DFT results

## Ti26Ta3Nb3N32 (R32)
r2SCAN results
calculated band gap: 0.0 eV

## Ag2Ta2O7 (Fd-3m)
r2SCAN results
density: 8.15 g/cm³
energy above competing phases: 70 meV/atom
cohesive energy: 5.72 eV/atom
states at Fermi level: 0.31 per eV per atom

## chalcopyrite GaAlAs2 (I-42d)
HSE06+D3 results
calculated band gap: 2.0 eV

## Ni2Sn4Te (R-3m)
r2SCAN results
bulk modulus: 32 GPa

## Zr5CN4 (R-3m)
PBEsol results
net magnetic moment: 0.0 μB/atom

## Sc4MgCu3 (Im-3m)
r2SCAN results
shear modulus: 44 GPa
Young's modulus: 112 GPa

## Ca4PrTb3Al4Te16(01-1) surface (P1)
r²SCAN+rVV10 results
surface energy: 0.6 J/m2

## Ba4Pm2Cu5TaO14 (P4/mbm)
r2SCAN results
volume: 14 Å³/atom

## Ba2LuScH2O4 (P3_121)
r2SCAN results
net magnetic moment: 0.0 μB/atom

## Ca7Cu8NiO16 (Amm2)
r²SCAN+U results
volume: 12 Å³/atom

## Zn6Ga2O9 (P-31m)
r2SCAN results
binding energy of a hydrogen-like donor: 6.5 meV
orbital radius of a hydrogen-like donor: 45.0 Å
static permittivity that screens a point charge: 24.6

## HgHf2Zr2N3(10-10) surface (P6_3/mmc)
r2SCAN results
surface energy: 1.9 J/m2